First-principles data

Task: estimate the r2SCAN+D4 result for a substitutional oxygen impurity at the selenium site (O_Se) (site 3 of 3) in wurtz-stannite MgCu₂SiSe₄ (1-in-16 replacement) (remark: doubtful: it includes the strain energy of another functional's geometry).
Answer: substitution energy -1.9 eV

Task: estimate the HSE06 result for a substitutional silicon impurity at the phosphorus site (Si_P) in Ga₄NPAs₂ [Pmm2] (1-in-4 replacement).
Answer: substitution energy 2.0 eV

Task: estimate the LDA result for a substitutional lead impurity at the gold site (Pb_Au) in strontium gold phosphide (SrAuP) [P6₃/mmc] (1-in-8 replacement) (remark: doubtful: it includes the strain energy of another functional's geometry).
Answer: substitution energy 2.1 eV

Task: estimate the optB88-vdW result for a substitutional antimony impurity at the niobium site (Sb_Nb) in cubic NbC (1-in-16 replacement) (remark: doubtful: it includes the strain energy of another functional's geometry).
Answer: substitution energy 5.7 eV